Simulation summary

ordered Zr0.5Hf0.5C (P-6m2, No. 187), on the lattice of ZrWC2 | PBEsol | DOS within ~0.2 eV of EF 0.165 states/eV per atom | average Fermi velocity 4.921 10⁵ m/s
chalcopyrite CuInTe2 | PBEsol | K0 51 GPa; vs experiment: bulk modulus = 45.4 GPa (chalcopyrite)